## diffusion of the interstitial O along the Σ3 (112)[1-10] symmetric tilt grain boundary in L12 Al3Sc
r²SCAN results
remark: not checked against measurements
activation energy for migration along [1$\bar{1}$0]: 1.26 eV
activation energy for migration along [11$\bar{1}$]: 1.70 eV
lowest-direction migration energy relative to bulk: 0.67 eV
migration barrier in the easiest direction minus the bulk's, plus the segregation energy: -0.56 eV

## silicon (Fd$\bar{3}$m), Si recoil, PKA bonded to 4 Si, 144-atom supercell, T = 0 K, recoil about 3° off [111] and 3° from the direction to a bonded neighbor, impact parameter 0.1 Å with the Si atom 2.4 Å ahead, single trajectory at a PKA energy of 13.1 eV
PBEsol on r2SCAN geometries results
remark: not checked against measurements
highest potential energy of any trajectory frame, referenced to the ideal crystal: 9.12 eV